rhombohedral Bi2TeF4 (R3m, no. 160) / HSE06 with spin-orbit coupling / HSE06 spin splitting at the conduction band minimum: 368 meV / HSE06+SOC band gap: 1.18 eV / VB-edge spin splitting Δv from HSE06: 0.000 meV / HSE06 Rashba coefficient αR at the VBM: 0.00 eV Å / difference between the minimum direct gap and the fundamental gap (HSE06+SOC): 0.29 eV / ΔE_valley (VBM, HSE06): 0.000 meV
trigonal Ba3H4I2 (P3m1, no. 156) / HSE06 with spin-orbit coupling / HSE06 spin splitting at the conduction band minimum: 6 meV / HSE06+SOC band gap: 3.14 eV / VB-edge spin splitting Δv from HSE06: 0.000 meV / HSE06 Rashba coefficient αR at the VBM: 0.00 eV Å / difference between the minimum direct gap and the fundamental gap (HSE06+SOC): 0.04 eV / ΔE_valley (VBM, HSE06): 0.000 meV
trigonal La2GeI2 (P-3m1, no. 164) / HSE06 with spin-orbit coupling / HSE06 spin splitting at the conduction band minimum: 0.000 meV / HSE06+SOC band gap: 0.44 eV / VB-edge spin splitting Δv from HSE06: 0.000 meV / linear-in-k spin-splitting parameter of the conduction band edge from HSE06: 0.00 eV Å / HSE06 Rashba coefficient αR at the VBM: 0.00 eV Å / difference between the minimum direct gap and the fundamental gap (HSE06+SOC): 0.17 eV
monoclinic ordered BiIn0.5Al0.5Se3 (Pm, no. 6) / HSE06 with spin-orbit coupling / HSE06 spin splitting at the conduction band minimum: 6 meV / HSE06+SOC band gap: 0.62 eV / single-axis spin fraction at the valence band edge in HSE06: 72 % / VB-edge spin splitting Δv from HSE06: 18 meV / HSE06 Rashba coefficient αR at the VBM: 0.38 eV Å / difference between the minimum direct gap and the fundamental gap (HSE06+SOC): 0.11 eV
Tl4SnS3 (I4cm) / HSE06 with spin-orbit coupling / HSE06 spin splitting at the conduction band minimum: 4 meV / HSE06+SOC band gap: 0.88 eV / VB-edge spin splitting Δv from HSE06: 0.000 meV / HSE06 Rashba coefficient αR at the VBM: 0.03 eV Å / difference between the minimum direct gap and the fundamental gap (HSE06+SOC): 0.15 eV / ΔE_valley (VBM, HSE06): 0.000 meV
orthorhombic Cd2PI (Pmc21, no. 26) / HSE06 with spin-orbit coupling / HSE06 spin splitting at the conduction band minimum: 0.000 meV / HSE06+SOC band gap: 2.20 eV / single-axis spin fraction at the valence band edge in HSE06: 99 % / VB-edge spin splitting Δv from HSE06: 0.000 meV / HSE06 conduction-band-edge Rashba constant: 0.02 eV Å / HSE06 Rashba coefficient αR at the VBM: 0.15 eV Å
hexagonal WLiN2H3 (P-6m2, no. 187) / HSE06 with spin-orbit coupling / HSE06 spin splitting at the conduction band minimum: 19 meV / HSE06+SOC band gap: 2.11 eV / VB-edge spin splitting Δv from HSE06: 519 meV / difference between the minimum direct gap and the fundamental gap (HSE06+SOC): 0.33 eV / ΔE_valley (VBM, HSE06): 519 meV
wülfingite (ZnO2H2) / HSE06 with spin-orbit coupling / HSE06 spin splitting at the conduction band minimum: 0.000 meV / HSE06+SOC band gap: 4.93 eV / VB-edge spin splitting Δv from HSE06: 0.000 meV / HSE06 conduction-band-edge Rashba constant: 0.00 eV Å / HSE06 Rashba coefficient αR at the VBM: 0.01 eV Å / difference between the minimum direct gap and the fundamental gap (HSE06+SOC): 0.00 eV
trigonal W2LiN4H3 (P3m1, no. 156) / HSE06 with spin-orbit coupling / HSE06 spin splitting at the conduction band minimum: 34 meV / HSE06+SOC band gap: 1.22 eV / VB-edge spin splitting Δv from HSE06: 504 meV / difference between the minimum direct gap and the fundamental gap (HSE06+SOC): 0.52 eV / ΔE_valley (VBM, HSE06): 504 meV
NaTlPtSe2 (Cmc21) / HSE06 with spin-orbit coupling / HSE06 spin splitting at the conduction band minimum: 456 meV / HSE06+SOC band gap: 0.51 eV / single-axis spin fraction at the valence band edge in HSE06: 92 % / VB-edge spin splitting Δv from HSE06: 61 meV / VBM k-linear spin-splitting strength (HSE06+SOC): 0.54 eV Å / difference between the minimum direct gap and the fundamental gap (HSE06+SOC): 0.70 eV
orthorhombic ScHBrCl (Cmc21, no. 36) / HSE06 with spin-orbit coupling / HSE06 spin splitting at the conduction band minimum: 7 meV / HSE06+SOC band gap: 3.80 eV / VB-edge spin splitting Δv from HSE06: 0.000 meV / HSE06 Rashba coefficient αR at the VBM: 0.00 eV Å / difference between the minimum direct gap and the fundamental gap (HSE06+SOC): 0.10 eV / ΔE_valley (VBM, HSE06): 0.000 meV
Tl2PbGeI6 (R3) / HSE06 with spin-orbit coupling / HSE06 spin splitting at the conduction band minimum: 38 meV / HSE06 conduction-band-edge Rashba constant: 0.86 eV Å / fraction of the CBM spin texture along a single axis (HSE06): 48 % / HSE06 overall share of conduction-band-edge spins along a single axis: 48 % / ΔE_valley (VBM, HSE06): 0.000 meV / difference between the minimum direct gap and the fundamental gap (HSE06+SOC): 0.00 eV